Compound	Symmetry	Case	Theory	Remark	Result	measured
InScO2	R-3m, No. 166	-	r2SCAN	-	cell volume per atom 15.3 Å3/atom	-
SrMgTe2	R-3m	-	B3LYP	-	calculated minimum direct energy gap 3.242 eV	-
Zr2Ru3In	P4/mmm, No. 123	same cell size and shape as Ta2Ru3In	r2SCAN	-	room-temperature resistivity 7.1 μΩ·cm	-
wurtzite ZnSe	P63mc	+1.8% shear strain between [11-20] and [1-100]	BLYP	-	calculated bandgap energy 0.88 eV	unstrained ZnSe (wurtzite, P63mc): band gap 2.83 eV
La2PdZn2	C2/m, No. 12	-	HISS	-	cell volume per atom 23.3 Å3/atom	-
HfAlSe	P4/nmm, No. 129	-	MACE-MPA-0 (machine-learned potential)	without LO-TO splitting	highest-frequency Γ mode without LO–TO splitting 313 1/cm	-
MgLuPt2Al2	P-3m1, No. 164	-	LDA	-	formation energy -0.97 eV per atom	-
Al2SSe2	Imm2, No. 44	-	r²SCAN+D4	-	cell volume per atom 23.9 Å3/atom	-
BaPbS2	Pm, No. 6	-	PBEsol	doubtful	low-frequency dielectric constant 33.9	-
GaAlS2Se	Cm, No. 8	biaxially strained by +0.5% in the (100) plane	r²SCAN+D3(BJ)-ATM	-	mean electronic dielectric constant ε_∞ 5.255; directionally averaged long-wavelength refractive index 2.292	-
CdHgZn6S8	P3m1	-	PBEsol	-	CBM effective mass 0.16 m₀	-
Cd2Zn3Te5	I-4m2, No. 119	shear strain of +3.6% between the [100] and [001] directions	r2SCAN	-	minimum optical phonon frequency ω_min at the Γ point (imaginary modes negative) 32.42 1/cm	-
Pb3HgSeTe3	Amm2	-	PBEsol	-	incompressibility 31 GPa	-
BaPb2I6	R-3m, No. 166	-	optB88-vdW	-	minimum optical phonon frequency ω_min at the Γ point (imaginary modes negative) 13.63 1/cm	-
In4N2PSb	P3m1, No. 156	-	PBEsol	-	C44 15.06 GPa; polycrystalline Poisson's ratio ν (Hill average) 0.357; longitudinal acoustic velocity (polycrystalline average) 4.064 km/s; polycrystalline transverse sound velocity 1.917 km/s; Debye temperature from elastic constants 230.3 K	-
Y2Ru2Zn	Immm, No. 71	shear strain of +3.6% between the [010] and [100] directions	r²SCAN-L	-	DOS within ~0.2 eV of E_F 0.855 states/eV per atom	-
Ba3NiO4	R-3c	+2.4% uniaxial strain along [11-20]	r²SCAN+rVV10	-	max. atomic spin moment m_s 1.377 Bohr magnetons	-
Ti4W3Al	Pmmm, No. 47	-	r2SCAN	-	cell volume per atom 16.0 Å3/atom	-
GePb2Te3	P-3m1, No. 164	-	HSE06	doubtful	hole effective mass m_h* harmonically averaged over directions 0.105 m₀	-
MgGa2SnN4	Pmm2, No. 25	-	PET-MAD-S 1.6 (machine-learned potential)	-	Hill shear modulus 82.44 GPa; VRH Young's modulus 209.0 GPa; polycrystalline Poisson's ratio ν (Hill average) 0.268; longitudinal acoustic velocity (polycrystalline average) 6.854 km/s; polycrystalline transverse sound velocity 3.860 km/s; Debye temperature from elastic constants 548.0 K	-
Al3In2As5	Imm2, No. 44	-	HSE06	-	theoretical density 4.561 g cm⁻³; average nearest-neighbour interatomic distance 2.493 Å; unit cell dimension a 4.130 Å; b lattice parameter 20.65 Å; cell length c 5.850 Å; mean In-site bond distance (CN = 4) 2.627 Å	-
Ta2CO	P-3m1, No. 164	-	r2SCAN	-	formation energy -0.96 eV per atom	-
Co9Ni2Ir	P-62m, No. 189	-	SOGGA11	-	magnetization M 1.39 Bohr magnetons per atom	-
LiZn2AlO4	I-42m, No. 121	-	GW (G₀W₀@HSE06)	-	calculated minimum direct energy gap 5.348 eV	-
Ga6P2As3Sb	P-4m2	-	HSE06	-	calculated bandgap energy 1.24 eV	-
Cs4HCl2Br	P2/m, No. 10	-	PBEsol	doubtful	hole effective mass m_h* harmonically averaged over directions 3.568 m₀	-
Cd4ZnSeTe4	I-4m2, No. 119	-	PBEsol	-	formation energy -0.41 eV per atom	-
CuAgSn2N2O2	Pm, No. 6	-	r2SCAN	-	mean Sn-site bond distance (CN = 4) 2.004 Å	-
sodium hexachloroplumbate(IV) (Na2PbCl6)	P-3m1, No. 164	-	PBEsol	doubtful: two programs disagree under PBEsol	cell volume per atom 32.4 Å3/atom	-
diphosphorus triselenide (P2Se3)	P-3m1, No. 164	-	r²SCAN+D4	-	cell volume per atom 21.1 Å3/atom	-
CdZn3SSe3	Cm	-	r2SCAN	-	cell volume per atom 23.3 Å3/atom	-
IrSnSe4	C2/m	-0.8% biaxial strain in the (100) plane	rVV10	-	DOS within ~0.2 eV of E_F 0.679 states/eV per atom; E(ε) − E(0) 1.352 meV per atom; direction-averaged in-plane stress σ_ip (positive for tension) -1.089 GPa	-